Simulation summary

Formula  System  Method  Remark  Thermochemical onset at 0 K [eV]
dissociative electron attachment to gas-phase SiH2(NSi2H6) producing SiH2⁻ and NSi2H6  -  PBE0-D3(BJ)//ωB97X-D3(BJ)  not checked against measurements  2.57
the gas-phase dissociative electron attachment e⁻ + Pt(OAc) → Pt⁻ + OAc  -  r2SCAN-D4//ωB97X-D3(BJ)  not checked against measurements  0.83
gas-phase ion-pair formation e⁻ + SiF2(NEt2) → SiF(NEt2)⁺ + F⁻ + e⁻  -  PBE0-D3(BJ)//ωB97X-D3(BJ)  not checked against measurements  9.72
gas-phase dissociative electron attachment e⁻ + Y(tBu)Cl2 → Y(tBu)Cl + Cl⁻  -  r2SCAN-D4//ωB97X-D3(BJ)  not checked against measurements  1.79
gas-phase DEA reaction TiH2F + e⁻ → TiH2⁻ + F  -  ωB97M-V//ωB97X-D3(BJ)  not checked against measurements; an electronic state is unsure; a ground state's spin is unsure  5.71
gas-phase dissociative ionization e⁻ + GaMe2(NiPr2) → GaMe2 + NiPr2⁺ (rearranged) + 2 e⁻  -  ωB97M-V//ωB97X-D3(BJ)  not checked against measurements  8.44
gas-phase dissociative electron attachment e⁻ + IrMeCl → IrMe + Cl⁻  -  PBE0-D3(BJ)//ωB97X-D3(BJ)  not checked against measurements; a ground state's spin is unsure  -0.11
gas-phase dissociative electron attachment e⁻ + WCl5(NCMe) → WCl5⁻ + MeCN  NCMe: acetonitrile  B2GP-PLYP-D3(BJ)//ωB97X-D3(BJ)  not checked against measurements  -2.36
electron-induced cleavage of a free WCl2(NH2) molecule into neutral WCl2, the NH2⁺ fragment ion and 2 outgoing electrons  -  ωB97M-V//ωB97X-D3(BJ)  not checked against measurements; a ground state's spin is unsure  15.39
the gas-phase dissociative electron attachment e⁻ + SiMe2(SiH3) → SiMe2⁻ + SiH3  -  r2SCAN-D4//ωB97X-D3(BJ)  not checked against measurements  1.80
gas-phase reaction e + SFCl → SCl + F⁺ + 2e  -  r2SCAN-D4//ωB97X-D3(BJ)  not checked against measurements  21.02
gas-phase dissociative electron attachment e⁻ + Sb(vinyl)Cl2 → SbCl2 + C2H3⁻  -  r2SCAN-D4//ωB97X-D3(BJ)  not checked against measurements  2.13
gas-phase dissociative electron attachment e⁻ + LaMe3 → LaMe2 + CH3⁻  -  B2GP-PLYP-D3(BJ)//ωB97X-D3(BJ)  not checked against measurements  2.68
the gas-phase ion-pair formation e⁻ + Y(NH2) → Y⁺ + NH2⁻ + e⁻  -  ωB97M-V//ωB97X-D3(BJ)  not checked against measurements; a ground state's spin is unsure; spin-contaminated  9.74
dissociative ionization of gas-phase B2Br4 by electron impact to give BBr2BBr⁺ + Br + 2e⁻  parent molecule: diboron tetrabromide  ωB97M-V//ωB97X-D3(BJ)  not checked against measurements  11.27
dissociative electron capture by gaseous WFCl3 to give WFCl2 + Cl⁻  -  r2SCAN-D4//ωB97X-D3(BJ)  not checked against measurements  0.39
the gas-phase dissociative ionization e⁻ + BH2(NCO) → BH(NCO) + H⁺ + 2 e⁻  -  r2SCAN-D4//ωB97X-D3(BJ)  not checked against measurements  17.72
gas-phase ion-pair formation e⁻ + CH2=CMeCOOMe → CH3OCO⁻ + CH3CCH2⁺ + e⁻  parent molecule: methyl methacrylate  ωB97M-V//ωB97X-D3(BJ)  not checked against measurements  10.34
the gas-phase dissociative ionization e⁻ + ZnClBr → ZnCl⁺ + Br + 2 e⁻  -  r2SCAN-D4//ωB97X-D3(BJ)  not checked against measurements  12.99
dissociative ionization of gas-phase SiH2FCl by electron impact to give SiH2F⁺ + Cl + 2e⁻  -  ωB97M-V//ωB97X-D3(BJ)  not checked against measurements  12.90
gas-phase dissociative electron attachment e⁻ + GaMe3(PMe3) → GaMe2(PMe3) + CH3⁻  -  ωB97M-V//ωB97X-D3(BJ)  not checked against measurements  3.22
electron-induced cleavage of a free Si(CF3)Cl2 molecule into neutral SiCl2, the CF3⁺ fragment ion and 2 outgoing electrons  -  B2GP-PLYP-D3(BJ)//ωB97X-D3(BJ)  not checked against measurements  10.76
gas-phase reaction e + Rh(O)H2 → RhH2 + O⁺ + 2e  -  B2GP-PLYP-D3(BJ)//ωB97X-D3(BJ)  not checked against measurements  17.01
neutral H-loss channel leading to rearranged AlH(AsH3)⁻ in gas-phase DEA to AlH2(AsH3)  -  PBE0-D3(BJ)//ωB97X-D3(BJ)  not checked against measurements  0.10